First-principles data

r2SCAN meta-GGA run on TlInSe2 in Fd-3m finished: rigidity modulus = 19 GPa, tensile modulus = 50 GPa
r²SCAN+rVV10 run on CuHg₂GaTe₄ in No. 121 finished: rigidity modulus = 18 GPa, tensile modulus = 49 GPa
r2SCAN meta-GGA run on Zn2In3Sn in P-4m2 finished: rigidity modulus = 10 GPa, tensile modulus = 27 GPa
DFT (PBEsol) run on MgPdAs in No. 139 finished: rigidity modulus = 31 GPa, tensile modulus = 85 GPa
r2SCAN meta-GGA run on NbNi₂Zn in No. 225 finished: rigidity modulus = 51 GPa, tensile modulus = 141 GPa
r2SCAN meta-GGA run on TlPb₂InSe₄ in No. 65 finished: rigidity modulus = 24 GPa, tensile modulus = 61 GPa
r2SCAN meta-GGA run on PtAu₃ in No. 194 finished: rigidity modulus = 25 GPa, tensile modulus = 71 GPa
r²SCAN+rVV10 run on RhPS in No. 61 finished: rigidity modulus = 106 GPa, tensile modulus = 264 GPa
r2SCAN meta-GGA run on hexagonal vanadium diboride finished: rigidity modulus = 256 GPa, tensile modulus = 597 GPa [experimental value: Young's modulus = 510 GPa]
r2SCAN meta-GGA run on Zn2CoMn9N12 in P3m1 finished: rigidity modulus = 43 GPa, tensile modulus = 118 GPa
r2SCAN meta-GGA run on Ga₇N₆ in No. 156 finished: rigidity modulus = 86 GPa, tensile modulus = 221 GPa
r2SCAN meta-GGA run on CsTiMoO₄(AsO₄) in No. 143 finished: rigidity modulus = 17 GPa, tensile modulus = 39 GPa